Simulation summary

Calculations on a beryllium-on-silicon substitution (BeSi) in 3C-carborundum [F-43m] (q = -1, 1 unpaired spin, defect density 1e20 cm⁻³, without phonon-carrier scattering) with PBEsol (partly with r2SCAN force constants) + T-matrix and Boltzmann transport (remark: the same calculation in r2SCAN missed its lab check on dopants that give free carriers; the defect's scattering is probably a little low; leaves out scattering by the defect's spin or reorientation; from a small supercell, whose images affect the defect strongly; sensitive to a small gap between the defect's levels) yield a mode-averaged phonon-defect scattering rate at 2 THz with only the interatomic force constants (IFCs) perturbed of 0.24 ns⁻¹, a mode-averaged phonon-defect scattering rate at 3 THz with only the interatomic force constants (IFCs) perturbed of 1.4 ns⁻¹, a mode-averaged phonon-defect scattering rate at 4 THz with only the interatomic force constants (IFCs) perturbed of 5.1 ns⁻¹, a mode-averaged phonon-defect scattering rate at 6 THz with only the interatomic force constants (IFCs) perturbed of 83 ns⁻¹, a mode-averaged phonon-defect scattering rate at 8 THz with only the interatomic force constants (IFCs) perturbed of 81 ns⁻¹ and a mode-averaged phonon-defect scattering rate at 12 THz with only the interatomic force constants (IFCs) perturbed of 91 ns⁻¹.